Compound; Space group; System; Method; Remark; Result
rutile TiO₂ with 2 Ti replaced by Y and 1 oxygen vacancy in a supercell of 8 formula units; -; film orientation: (101), in-plane lattice: clamped to RuO₂, space group: P1, configuration: lowest in energy found, axes: ideal rutile cell; PBEsol; "not checked against measurements; the rutile cell is partly reconstructed; the cell is polar, so this may be a frozen ferroelectric's response; undoped rutile TiO2 comes out much too soft; includes local shifts around the defects"; P_ion (formal charges) 30.9 μC/cm²
4H-SiC; P6₃mc, No. 186; carbon divacancy (VC–VC), 4H polytype, charge +1, spin 1/2, on the hexagonal site of C and the quasi-cubic site of C, about Cs symmetry, nucleus: Si with 2 C at 2.02 to 2.03 Å and 3 Si at 2.38 to 2.64 Å, 2.62 Å from the atom with the most spin; HSE06; -; "Voronoi spin population of the atom 0.098 electrons; atomic s spin population ρ_s (PAW sphere) -0.011 electrons; atomic p spin population ρ_p (PAW sphere) 0.001 electrons; d-orbital spin population in the atom's PAW sphere 0.029 electrons"
HF adsorbed on Mo(321); -; -; RPBE//rev-vdW-DF2; the same calculation in rev-vdW-DF2 missed its lab check on binding energies; "harmonic-oscillator adsorption free energy at 10 Pa, 200 °C 0.71 eV; harmonic-oscillator adsorption free energy at 10 Pa, 300 °C 0.92 eV; harmonic-oscillator adsorption free energy at 10 Pa, 400 °C 1.12 eV"
clean (111) surface of platinum in comparison with amorphous HfO₂ bearing 6.7 OH per square nanometer; -; "initial uptake of tetrakis(dimethylamido)hafnium after the inhibitor acetylacetone (enol) (100 Pa; a layer with a one-molecule gap in each cell wherever it stays), under 10 Pa of precursor"; transition-state theory on rev-vdW-DF2//r2SCAN+rVV10 (no better than guessing on published processes); "this method missed its lab check on sticking probabilities; first steps on ideal surfaces, not a film's selectivity; one patch of a glass that a learned potential made; the limits are for a further step that takes 1 s or no time; this approach missed its lab check on selectivity; uptake on HfO2 is rough; uptake on Pt(111) may be too high"; "lower limit of log_10[R_uptake(Pt(111))/R_uptake(HfO₂)] at 150 °C 8.9; lower limit of log_10[R_uptake(Pt(111))/R_uptake(HfO₂)] at 250 °C 7.3; upper limit of log10 of the uptake rate on Pt(111) over that on HfO₂ at 150 °C 18.4; upper limit of log10 of the uptake rate on Pt(111) over that on HfO₂ at 250 °C 15.0"
CdS; F-43m, No. 216; (111) ISF; LDA on r2SCAN geometries; -; electron potential-energy step across the fault, towards the cation face 0.060 eV
parallel bilayer of InSe in AbbA AbbA stacking; -; at 2 GPa vertical pressure, sites listed from the bottom up, capitals for anions; HSE06-D3(BJ) on r2SCAN+rVV10 geometries; "not checked against measurements; sensitive to the layer spacing, which this method didn't relax"; energy (enthalpy) relative to AbbA BccB stacking 265.89 meV per unit cell
single gas-phase pair of neutral Mg and Cr atoms; -; lowest-lying state found, measured from the free-atom dissociation limit; scalar-relativistic ωB97M-V; not checked against measurements; "E_int at R = 0.15 Å 9997.7 eV; E_int at R = 0.2 Å 5702.6 eV; E_int at R = 0.25 Å 3590.6 eV; E_int at R = 0.3 Å 2444.5 eV; E_int at R = 0.35 Å 1685.9 eV; E_int at R = 0.4 Å 1168.9 eV"
InGaZnO₄; P2/m, No. 10; pair made of a zinc vacancy defect and aluminum replacing zinc (VZn–AlZn), Ga and Zn ordered in rows, charge 0, spin 1/2, about C1 symmetry, nucleus: Al with 5 O at 1.81 to 1.98 Å, part of the defect, 4.08 Å from the atom with the most spin; HSE06; this charge is never the stable one; "²⁷Al C_Q 3.50 MHz; EFG asymmetry parameter η 0.26; Voronoi spin population of the atom 0.000 electrons"